Computed values

## Al at the Rh(111)/N-terminated wurtzite AlN(000-1) coincidence interface, one solute atom per 0.75 nm², with AlN strained -0.1% and -0.1% to fit a 4:3 surface-cell match at 30° rotation
RPBE results
remark: not checked against measurements; an idealized interface, with no sites tried inside the AlN
E_seg at the most favorable segregation site, relative to a substitutional site in bulk Rh (negative if bound): -0.29 eV

## Zn solute at the Σ3 (111)[1-10] STGB in fcc Rh, in the boundary plane on an Rh site, 1 solute per 0.75 nm²
r2SCAN meta-GGA results
remark: this method missed its lab check
solute binding energy relative to a substitutional site in bulk Rh, negative if bound: -0.10 eV

## manganese at the coincidence-lattice interface of rhodium (111) with the nitrogen-terminated (0001) face of WC-type TaN, solute at the most open of the Rh sites, 1.00 nm² of interface per solute, matching 16:13 surface unit cells, rotated 13.9°, TaN at 1.5% and 1.5% strain
r2SCAN meta-GGA results
remark: not checked against measurements; an idealized interface, with no sites tried inside the TaN
solute binding energy relative to a substitutional site in bulk Rh, negative if bound: -0.09 eV

## Ru at the Rh/TiN coincidence phase boundary with (111) planes facing each other and N-terminated TiN, solute at the most open of the Rh sites, 1.00 nm² of interface per solute, matching 16:13 surface unit cells, rotated 13.9°, TiN at -0.4% and -0.4% strain
r2SCAN meta-GGA results
remark: not checked against measurements; an idealized interface, with no sites tried inside the TiN
solute binding energy relative to a substitutional site in bulk Rh, negative if bound: -0.04 eV

## interfacial Co in coherently matched Rh(111)/Ru(0001), area per solute 0.75 nm², surface cell ratio 1:1, relative rotation 0°, residual Ru strain -0.6% / -0.6%
r2SCAN meta-GGA results
remark: not checked against measurements; an idealized interface, with no sites tried inside the Ru
E_seg at the most favorable segregation site, relative to a substitutional site in bulk Rh (negative if bound): 0.03 eV